When the reaction PH2C(CH3)3(g) → PHC(CH3)3* + H* (dissociative adsorption) at two bonded surface atoms (bare Si and bare Si) on hydrogen-passivated silicon (110) surface outside the reaction site (1.25 nm² surface cell) is calculated with rev-vdW-DF2//r2SCAN+rVV10 (remark: r2SCAN+rVV10 missed its lab check on barriers), the energy barrier measured from the adsorbed state is 0.70 eV, the apparent barrier referenced to separated reactants is -0.70 eV and the E_a,rev is 1.28 eV.

We ran rev-vdW-DF2//r2SCAN+rVV10 on the reaction O-Zr(C5H5)(NMe2)2* + H → O-Zr(C5H5)(NMe2)* + HNMe2 (ligand's removal by a hydrogen atom; following O-H* + ZrCp(NMe2)3 → O-Zr(C5H5)(NMe2)2* + HNMe2; the grafted Zr is bonded to one O of the surface) on hydroxylated α-cristobalite SiO₂(101) with 4.9 single silanols per nm² (1.63 nm² surface cell) (remark: not checked against measurements; the surface has already gained unpaired spins) and found that its energy barrier measured from the adsorbed state is 0.12 eV.